Within r²SCAN, Ba<sub>3</sub>O<sub>6</sub>Sb<sub>2</sub> in P-1, #2 is found to have an electron density of states mass of 4.5 m_e, an effective density of conduction states at 300 K of 2.4e+20 per cm³, a distance to the next conduction band of 0.03 eV, a hole mass of 11 m_e, a hole density of states mass of 6.5 m_e and an effective density of valence states at 300 K of 4.1e+20 per cm³.
Within r²SCAN+rVV10, P<sub>2</sub>Rb<sub>2</sub>Se<sub>6</sub>Zn in P-1, #2 is found to have an electron density of states mass of 1.7 m_e, an effective density of conduction states at 300 K of 5.7e+19 per cm³, a distance to the next conduction band of 0.15 eV, a hole mass of 2.5 m_e, a hole density of states mass of 3.4 m_e and an effective density of valence states at 300 K of 1.6e+20 per cm³.
Cl<sub>8</sub>In<sub>3</sub>Na<sub>3</sub>Zn in R-3m, #166 was studied in r²SCAN+rVV10, where its electron density of states mass equals 0.63 m_e, its effective density of conduction states at 300 K equals 1.3e+19 per cm³, its distance to the next conduction band equals 0.45 eV, its hole mass equals 1.3 m_e, its hole density of states mass equals 2.6 m_e and its effective density of valence states at 300 K equals 1.1e+20 per cm³.
Within r²SCAN+rVV10, sodium astatide (NaAt) in Fm-3m, #225 is found to have an electron density of states mass of 0.21 m_e, an effective density of conduction states at 300 K of 2.4e+18 per cm³, a distance to the next conduction band of 4.71 eV, a hole mass of 1.5 m_e, a hole density of states mass of 4.4 m_e and an effective density of valence states at 300 K of 2.3e+20 per cm³.
K<sub>2</sub>NpScTe<sub>4</sub> in P2/m, #10 was studied in r²SCAN+rVV10, where its electron density of states mass equals 1.2 m_e, its effective density of conduction states at 300 K equals 3.2e+19 per cm³, its distance to the next conduction band of its spin equals 0.03 eV, its hole mass equals 0.67 m_e, its hole density of states mass equals 1.8 m_e and its effective density of valence states at 300 K equals 6.1e+19 per cm³.
KGeClF2 in P21/m was studied in r²SCAN, where its electron density of states mass equals 3.7 m_e, its effective density of conduction states at 300 K equals 1.8e+20 per cm³, its distance to the next conduction band equals 0.27 eV, its hole mass equals 1.5 m_e, its hole density of states mass equals 3.7 m_e and its effective density of valence states at 300 K equals 1.8e+20 per cm³.
Within r²SCAN+U, tetragonal potassium manganese trifluoride in I4/mcm, #140 is found to have an electron density of states mass of 0.52 m_e, an effective density of conduction states at 300 K of 9.5e+18 per cm³, a distance to the next conduction band of its spin of 1.52 eV, a hole mass of 12 m_e, a hole density of states mass of 28 m_e and an effective density of valence states at 300 K of 3.8e+21 per cm³.
Within r²SCAN, AmB<sub>2</sub>Li<sub>4</sub>O<sub>6</sub> in P4<sub>2</sub>/mnm, #136 is found to have an electron density of states mass of 4.5 m_e, an effective density of conduction states at 300 K of 2.4e+20 per cm³, a distance to the next conduction band of its spin of 0.00 eV, a distance to the conduction bottom of the other spin of 0.78 eV, a hole density of states mass of 29 m_e and an effective density of valence states at 300 K of 3.8e+21 per cm³.
Ir<sub>2</sub>O<sub>6</sub>Ra in P-31m, #162 was studied in r²SCAN, where its electron density of states mass equals 1.7 m_e, its effective density of conduction states at 300 K equals 5.7e+19 per cm³, its distance to the next conduction band of its spin equals 0.00 eV, its hole mass equals 4.9 m_e, its hole density of states mass equals 7.9 m_e and its effective density of valence states at 300 K equals 5.6e+20 per cm³.
NiSeO2 in P1 was studied in r²SCAN+U, where its electron density of states mass equals 7.5 m_e, its effective density of conduction states at 300 K equals 5.2e+20 per cm³, its distance to the next conduction band of its spin equals 0.21 eV, its hole mass equals 5.7 m_e, its hole density of states mass equals 10 m_e and its effective density of valence states at 300 K equals 8.2e+20 per cm³.
Within r²SCAN+rVV10, Ca<sub>2</sub>P<sub>2</sub>S<sub>6</sub> in R-3, #148 is found to have an electron density of states mass of 4.0 m_e, an effective density of conduction states at 300 K of 2e+20 per cm³, a distance to the next conduction band of 0.73 eV, a hole mass of 2.0 m_e, a hole density of states mass of 5.8 m_e and an effective density of valence states at 300 K of 3.5e+20 per cm³.
Fr2SiP2 in Ibam was studied in r²SCAN+rVV10, where its electron density of states mass equals 1.1 m_e, its effective density of conduction states at 300 K equals 2.7e+19 per cm³, its distance to the next conduction band equals 0.11 eV, its hole mass equals 0.94 m_e, its hole density of states mass equals 1.1 m_e and its effective density of valence states at 300 K equals 2.8e+19 per cm³.